Computed values

Compound & Space group & Functional & Result \\
\hline
orthorhombic AsB$_{4}$C$_{4}$Fe$_{2}$PSr$_{3}$ & No. 41 & r2SCAN & energy of formation -0.50 eV per atom \\
Ru2O3 & C2/c & r2SCAN & theoretical band gap 0.00 eV \\
triclinic Mo$_{2}$NaO$_{15}$P$_{3}$RhTl & No. 2 & r2SCAN+U & net moment 0.00 μB per atom \\
orthorhombic MnO$_{3}$Sr$_{2}$ & No. 62 & r2SCAN & volume 15.2 Å³ per atom \\